Computed values

GAM gives the (101) surface of YScAs (P4/nmm) (14.4 Å film) a density of states within about 0.2 eV of the Fermi energy of 1.084 states/eV per atom.
SevenNet-0 (machine-learned potential) gives a neutral missing Ru atom in orthorhombic BiLaO6Ru2 (Imm2) (supercell size: 30 atoms, reference: pure elements) an energy of formation of -1.19 eV.
PBEsol gives the (10-10) surface of CaAu2AgZn2 (P-3m1) (7.7 Å film) a surface energy γ of 1.23 J/m2.
PBEsol predicts that an orthorhombic Bi2LaSb2(100) slab (Cmcm) (6.7 Å thick) has an average nearest-neighbor distance of 3.136 Å, a distance between the top and bottom atomic planes of the slab of 4.862 Å and a minimum nearest-neighbour distance of 3.051 Å.
SevenNet-0 (machine-learned potential) gives Mo3GaB3 (Imm2) a G_VRH of 52.86 GPa, a Young's modulus (Voigt–Reuss–Hill average) of 146.8 GPa, an ω_max(Γ) of the simulation cell of 685.3 cm-1, a Poisson's ratio νH in the Hill approximation of 0.388, a longitudinal sound velocity vl (polycrystalline) of 6.016 km/s and a polycrystalline shear wave velocity of 2.573 km/s.
r²SCAN gives a rhombohedral Co2Fe2Mn3(0001) slab (R-3m) (13.9 Å thick) an electron work function of 4.84 eV.
PBEsol+DMFT predicts that the (11-20) surface of Co3Ag (P-6m2) (5.2 Å film) has a highest long-lived on-site d-electron moment in the paramagnetic (PM) phase of 1.489 μB, a maximum equal-time d-shell moment of 1.822 μB and a quasiparticle mass enhancement of 3.931.
r²SCAN predicts that S-site Cl (next to 2 Cd and 2 Zn) in monoclinic Cd3S2Se4Zn3 (Pm) (site fraction 1/4) has a substitution energy of 1.12 eV.